DFT results

RPBE//rev-vdW-DF2 predicts that the reaction Ni(CH2CHCH2)(Cp)* → Ni(Cp)* + CH2CHCH2* on Al/Ni-terminated NiAl(110) precovered with 12.8 Al per nm² (slab cell with a surface area of 0.94 nm²) (remark: the surface itself rearranges; the barrier may be far too high, as the path may not begin at the reactant's lowest pose) has an energy barrier for the surface reaction from the adsorbed initial state of 1.29 eV. RPBE//r2SCAN+rVV10 gives a neutral C atom on As's site in clean (110) surface of GaAs strained in-plane by +3.0% (in-plane supercell area 1.44 nm²) (remark: r2SCAN+rVV10 missed its lab check) an E$_{seg}$ (layer 6 → top layer), negative if favorable of 0.11 eV, a total-energy difference E$_{2nd}$ layer − E$_{6th}$ layer of -0.18 eV, an E(layer 3) − E(layer 6) of 0.06 eV and an E$_{seg}$(6→4), negative = favourable of -0.04 eV. HSE06 ΔSCF on r2SCAN geometries predicts that an O atom (neighbours Ga at 1.84 Å (which has 4 O), Zn at 2.03 Å (4 O), In at 2.17 Å (6 O), In at 2.20 Å (6 O)) in amorphous multicomponent oxide with In, Ga and Zn cations in a mole ratio of 2:1:3 (non-defective cell, melt-quench realization 3) (remark: not checked against measurements; a learned potential made the glass) has a core-electron binding energy shift ΔCEBE of O 1s from the O mean in the defect-free film of 0.07 eV. optB88-vdW//rev-vdW-DF2 predicts that surface decomposition of MoO$_{2}$I* to MoO$_{2}$* + I* on the Si termination of Mo$_{5}$Si$_{3}$(110) (remark: this method puts whole depositions too far uphill) has a ΔE$_{rxn}$ (species adsorbed separately) of 0.07 eV. harmonic transition-state theory on RPBE//rev-vdW-DF2 gives the decomposition of SiH$_{3}$Cl* to SiH$_{2}$Cl* + H* over silicon-terminated Mo$_{3}$Si(110) with preadsorbed oxygen (17.0 atoms/nm²) (slab cell with a surface area of 1.35 nm²) (remark: the surface itself rearranges; the layer rearranges into a lower form than its reference; it may split as it lands; the layer has a lower arrangement that the search missed; counts from the reactant's rearranged layer; the top may be too high, as its layer is in a higher form than the reactant's; the search may have missed a lower arrangement of the layer; may include a further rebuilding of the surface; only an estimate, as no saddle converged; the reactant is unbound in this method, so this means little) a base-10 logarithm of the forward reaction rate constant in s⁻¹ at 200 °C of -39.1, a base-10 logarithm of the forward reaction rate constant in s⁻¹ at 300 °C of -30.4 and a base-10 logarithm of the forward reaction rate constant in s⁻¹ at 400 °C of -24.2. optB88-vdW//rev-vdW-DF2 gives CoH(PF$_{3}$)$_{4}$ on the Co-precovered (20.5 atoms nm⁻²), Co/Si-terminated CoSi(100) surface (slab cell with a surface area of 1.56 nm²) (remark: the same calculation in rev-vdW-DF2 missed its lab check on clean surfaces; it may split as it lands) a binding energy to the surface (negative if bound) of -1.04 eV. DFT (r2SCAN) predicts that an In atom (bonded to 6 O; to 5 O without the defect; 3.80 Å from the defect) at interstitial H (charge -1; as a hydroxyl; nearest metals Zn at 2.3 Å, Zn at 2.4 Å, Zn at 2.6 Å, Ga at 2.8 Å and Ga at 3.5 Å) in amorphous multicomponent oxide with In, Ga and Zn cations in a mole ratio of 1:2:1 (remark: not checked against measurements; a learned potential made the glass; metals trap two of the electrons, and in HSE06 such forms are almost never as stable as charge +1; includes a lasting rearrangement of the glass; without the cell's charged background, about 0.2 eV higher per unit of positive charge; with the core hole its sign may differ) has an In 1s binding energy shift in the initial-state approximation, relative to the In mean in the pristine film of -0.21 eV and a ΔE$_{B}$(In 1s, initial state) with respect to the same site in the defect-free cell of -0.54 eV. HISS predicts that N_O + H near the interface of amorphous Al$_{2}$O$_{3}$ on amorphous InGaZn$_{4}$O$_{7}$ (depth in a-InGaZn$_{4}$O$_{7}$ = 2.2 Å, relative to interface 1) (remark: one site in one model; includes a wider rearrangement of the stack; the passivant doesn't stay bonded at the defect; its depth differs with its charge; not checked against measurements) has an E$_{b}$(H) at constant q = +5 (vs. free H atom, E$_{b}$ > 0 means bound) of 4.02 eV, an E$_{b}$(H) at constant q = +2 (vs. free H atom, E$_{b}$ > 0 means bound) of 3.25 eV and an E$_{bind}$ of H (isolated-atom reference, positive = stable against loss of the atom), E$_{F}$ at mid-gap of amorphous InGaZn$_{4}$O$_{7}$ of 3.78 eV. r2SCAN+rVV10 predicts that a rearranged form of bare monoclinic ZrO2(001), after adsorbing 2.8 HF per nm² (1.07 nm² cell) (remark: a rebuilt layer, which a real surface needn't reach) has a shift of the vacuum level from the unmodified surface, relative to the potential deep in the slab of -0.37 eV. HSE06 ΔSCF on r2SCAN geometries predicts that an In atom (neighbours O at 2.05, 2.17, 2.17 and 2.28 Å; H at 1.77 Å; nearest metal Zn at 2.99 Å; 1.77 Å from the defect) at an O vacancy with one H 2.2 Å away (charge -1; as H on metal; the missing O was bonded to 3 In and 1 Ga; the metals nearest to the vacant site are Ga at 1.6 Å, In at 2.2 Å, In at 2.5 Å, In at 2.5 Å and Ga at 3.4 Å) in amorphous multicomponent oxide with In, Ga and Zn cations in a mole ratio of 2:1:2 (remark: not checked against measurements; a learned potential made the glass; it may ionize in a larger cell; metals trap two of the electrons, and in HSE06 such forms are almost never as stable as charge +1; without the cell's charged background, about 0.2 eV higher per unit of positive charge) has a core-electron binding energy shift ΔCEBE of In 3d from the In mean in the defect-free film of -0.10 eV. rev-vdW-DF2 predicts that the band of the Si-O stretch of O bonded to Mo and Si (the lower in wavenumber of 2 such; one mode per cell) at the reacting site before the step O-H* + (O)2MoCl3* → (O)3MoCl2* + HCl (earlier: MoCl5 binds at O-H and loses Cl as HCl, then the grafted group loses Cl as HCl to another O-H) on amorphous SiO$_{2}$ with a surface OH density of 4.1 nm⁻² (1.5 nm² per periodic cell) (remark: such values missed their lab check in r2SCAN+rVV10; one small patch, and a learned potential made the glass; less sure, as it couples to atoms that were held) has a harmonic frequency of 805 1/cm. DD-PBE0 on HSE06 geometries predicts that Sr on Hf's site next to Sr on Hf's site in HfZrO4 in Pc (polar orthorhombic phase, Hf and Zr in alternate (001) planes, charge -1, spin 1/2, about C1 symmetry, nucleus: Hf with 7 O at 2.04 to 2.28 Å, 3.11 Å from the atom with the most spin) (remark: this charge is never the stable one) has a net spin within the atom's Voronoi cell of -0.004 electrons.